DFT results

Calculations on LTT La2NiO4 with HSE06, on the structure from r²SCAN+U, of the electrons alone, at long wavelengths yield a refractive index of 2.145 and a birefringence of 0.072.
Calculations on Bi2MoO6 (space group Aea2) with HSE06, of the electrons alone, at long wavelengths yield a refractive index of 2.282 and a birefringence of 0.096.
With HSE06, on the structure from r²SCAN+U, of the electrons alone, at long wavelengths, we obtain for TaVO4 (space group I41md) a refractive index of 2.253 and a birefringence of 0.042.
Calculations on Tl2Hg4GaCl9 (space group P-1) with HSEsol, of the electrons alone, at long wavelengths yield a refractive index of 1.849 and a birefringence of 0.263.
Calculations on RbTiO(NO3)3 (space group P21) with r²SCAN, of the electrons alone, at long wavelengths yield a refractive index of 1.627 and a birefringence of 0.076.
Calculations on MgVO3 (space group Pnma) with HSE06, on the structure from r²SCAN+U, of the electrons alone, at long wavelengths yield a refractive index of 2.384 and a birefringence of 0.163.
Calculations on Ga4Al6BiSb7As2 (space group P1) with r²SCANh, of the electrons alone, at long wavelengths yield a refractive index of 3.340 and a birefringence of 0.016.
Calculations on Ba4Mg2B3C9O15N9 (space group R3) with HSE06, of the electrons alone, at long wavelengths yield a refractive index of 1.752 and a birefringence of 0.253.
Calculations on Cs2Tl8Al10HfGe9O40 (space group P-4) with HSE06, of the electrons alone, at long wavelengths yield a refractive index of 1.635 and a birefringence of 0.035.
Calculations on gadolinium tungstate (Gd2W3O12) (space group Ia-3d) with HSE06, on the structure from r²SCAN, of the electrons alone, at long wavelengths yield a refractive index of 1.651 and a birefringence of 0.000.
Calculations on FeTi6SbO16 (space group C2/m) with PBEsol+U, on the structure from r²SCAN, of the electrons alone, at long wavelengths yield a refractive index of 2.698 and a birefringence of 0.252.
Calculations on KBiNb4O4F16 (space group Pnn2) with r²SCANh, of the electrons alone, at long wavelengths yield a refractive index of 1.568 and a birefringence of 0.177.
Calculations on calcite-type aluminium orthoborate (space group R-3c) with PBE0, of the electrons alone, at long wavelengths yield a refractive index of 1.733 and a birefringence of 0.073.
With B3LYP, of the electrons alone, at long wavelengths, we obtain for Ga2Ti8GeO21 (space group Imm2) a refractive index of 1.947 and a birefringence of 0.630.
Calculations on BaSr3Mn4O12 (space group R-3m) with HSE06, on the structure from r²SCAN, of the electrons alone, at long wavelengths yield a refractive index of 2.746 and a birefringence of 0.003.
Calculations on Cr2MoO6 (space group P42/mnm) with HSE06, on the structure from r²SCAN+U, of the electrons alone, at long wavelengths yield a refractive index of 2.550 and a birefringence of 0.156.
Calculations on BaSr2Be4Si4B4O21 (space group Pmn21) with r²SCAN, of the electrons alone, at long wavelengths yield a refractive index of 1.712 and a birefringence of 0.012.
With PBEsol+U, on the structure from r²SCAN+U, of the electrons alone, at long wavelengths, we obtain for FeTi2NbO8 (space group Amm2) a refractive index of 2.763 and a birefringence of 0.198.
Calculations on Cu2ZnTi2Ta2O12 (space group Pnnn) with HSE06, on the structure from r²SCAN+U, of the electrons alone, at long wavelengths yield a refractive index of 2.320 and a birefringence of 0.067.
With HSE06, on the structure from r²SCAN+U, of the electrons alone, at long wavelengths, we obtain for Na3Li3Fe3(PO4)4 (space group I213) a refractive index of 1.595 and a birefringence of 0.000.
With r²SCAN, of the electrons alone, at long wavelengths, we obtain for Sr2PaP3 (space group C2/m) a refractive index of 3.175 and a birefringence of 0.181.
Calculations on MnV5O12 (space group P2/c) with HSE06, on the structure from r²SCAN+U, of the electrons alone, at long wavelengths yield a refractive index of 2.756 and a birefringence of 0.387.
Calculations on Pb25Mg7Se8S24 (space group R3m) with r²SCAN, of the electrons alone, at long wavelengths yield a refractive index of 3.398 and a birefringence of 0.013.
With HSE06, on the structure from r²SCAN+U, of the electrons alone, at long wavelengths, we obtain for LiFeF4 (space group P21/c) a refractive index of 1.544 and a birefringence of 0.026.